crystal, symmetry, theory, result
Y5In3, Cmmm, r2SCAN, magnetic moment 0.0 μB/atom
LaZrP2, R-3m, r2SCAN, absorption of a small sphere in water (400 to 700 nm) 12 μm²/μm³; absorption of a small sphere in water (700 to 1350 nm) 13 μm²/μm³
CsH2ICl8, P-1, r2SCAN+SOC, valence spin splitting 0.00 meV; valence spin splitting coefficient α 0.00 eV Å; conduction spin splitting 0.00 meV; conduction spin splitting coefficient α 0.00 eV Å
Pr2AuP3, Pnma, r2SCAN, "electrons per atom (filled shells, Pr 5d) 2.1; band centre from the Fermi level (filled shells, Pr 5d) -3.37 eV; electrons per atom (filled shells, Au 5d) 9.5; band centre from the Fermi level (filled shells, Au 5d) -5.34 eV; electrons per atom (filled shells, P 3p) 3.8; band centre from the Fermi level (filled shells, P 3p) -3.42 eV"
Mg3AgZn2, P4/mmm, r2SCAN, colour CIELAB (L*) 93; colour CIELAB (a*) 3; colour CIELAB (b*) -2; colour CIELAB (C*) 4
C10H15As5Cu2FeI2, P-1, HSE06, theoretical least direct gap 2.56 eV; theoretical band gap with spin-orbit coupling 2.41 eV; theoretical least direct gap with spin-orbit coupling 2.41 eV
ZrRu4Sn3, I4/mmm, r2SCAN, nearest neighbours (Ru–Sn) 2.75 Å; nearest neighbours (Zr–Ru) 2.80 Å
C4H10N4S2, P21/c, r2SCAN+rVV10, electron density of states mass 4.6 m_e; effective density of conduction states at 300 K 2.5e+20 per cm³; distance to the next conduction band 0.00 eV; hole mass 17 m_e; hole density of states mass 16 m_e; effective density of valence states at 300 K 1.6e+21 per cm³
C16H15FN2Pd, C2/c, r2SCAN+SOC, valence spin splitting 0.00 meV; valence spin splitting coefficient α 0.00 eV Å; conduction spin splitting 0.00 meV; conduction spin splitting coefficient α 0.00 eV Å
antiperovskite lithium oxybromide, Pm-3m, r2SCAN, mean Bader basin volume (Li) 3.3 Å³; mean Bader basin volume (O) 18.6 Å³; mean Bader basin volume (Br) 33.3 Å³
Y4C2TeS, P-6m2, r2SCAN, mean Bader charge (Y) 1.84 e; mean Bader charge (C) -2.30 e; mean Bader charge (Te) -1.28 e; mean Bader charge (S) -1.48 e
NbRh2, Cmmm, r2SCAN, absorption of a small sphere in water (400 to 700 nm) 7.2 μm²/μm³; absorption of a small sphere in water (700 to 1350 nm) 2.6 μm²/μm³
C6H18N16O6, P-1, r2SCAN+rVV10, electron mass (at 16° from the normal to the bc plane) 2.0 m_e; electron mass (at 15° from b) 10 m_e; electron mass (at 3° from the normal to the ab plane) 40 m_e
cesium hexafluororhenate(IV), Fm-3m, r2SCAN, energy above hull 14 meV/atom; cohesive energy 4.36 eV/atom; density 5.00 g/cm³; formation energy with spin-orbit coupling -2.776 eV/atom
Li2MgMnBr6, R3, r2SCAN+U, formation energy -1.6 eV/atom
C21H15ClO, Cc, r2SCAN+rVV10, electron mass (along c) 5.8 m_e; electron mass (along b) 6.0 m_e; electron mass (normal to the bc plane) 15 m_e
CuNi2Se4, Fd-3m, r2SCAN, mean Bader charge (Cu) 0.45 e; mean Bader charge (Ni) 0.57 e; mean Bader charge (Se) -0.40 e
CaBe2Ge2-type UCo2P2, -, r2SCAN, states at the Fermi level 0.43 per eV per atom
Au2HfIn, P4/mmm, r2SCAN, width of hyperbolic range 0.00 eV; mean interband ε2 from 800 to 2500 nm 34
NbWMo4, C2/m, r2SCAN, states at the Fermi level 0.48 per eV per atom
yttrium francisite (YCu3O2(SeO3)2Cl), -, r2SCAN, electron mass (along c) 3.1 m_e; electron mass (along a) 3.2 m_e; electron mass (along b) 4.7 m_e
MnGeF6, R-3, r2SCAN+U, electron effective mass 0.60 m_e
Mg4Pd2Au3, C2/m, r2SCAN, permittivity at 633 nm (ε1) -15; permittivity at 633 nm (ε2) 7.7
ErAgPb, P-62m, r2SCAN, field gradient Vzz (Ag) -0.84 ×10²¹ V/m²; field gradient's asymmetry (Ag) 0.03
La2Co2SnSi, P4mm, r2SCAN, mean Bader charge (La) 1.30 e; mean Bader charge (Co) -0.40 e; mean Bader charge (Sn) -0.91 e; mean Bader charge (Si) -0.90 e
CaSn4Te5, I4/mmm, r2SCAN+rVV10, gap slope with pressure -56.9 meV/GPa; theoretical gap slope with log volume 2.60 eV; theoretical least direct gap slope with log volume 2.61 eV; hydrostatic bulk modulus 45.6 GPa
Tl3Cu2Br4Cl2, I4/mmm, r2SCAN+rVV10, volume 28 Å³/atom
GdAu2, I4/mmm, r2SCAN, theoretical band gap 0.0 eV
scandium monoselenide, P6_3/mmc, r2SCAN, reflectance (450 nm) 23 %; reflectance (550 nm) 39 %; reflectance (633 nm) 37 %; reflectance (650 nm) 37 %
MgP2, P2_1/c, r2SCAN, elastic constant (C11) 88.2 GPa; elastic constant (C12) 44.9 GPa; elastic constant (C13) 41.7 GPa; elastic constant (C22) 83.2 GPa; elastic constant (C23) 24.8 GPa; elastic constant (C33) 101 GPa
Ti4Co5Al, P4/mmm, r2SCAN, bulk modulus 164 GPa
Zr3Ru, Immm, r2SCAN, mean Bader basin volume (Zr) 18.0 Å³; mean Bader basin volume (Ru) 26.3 Å³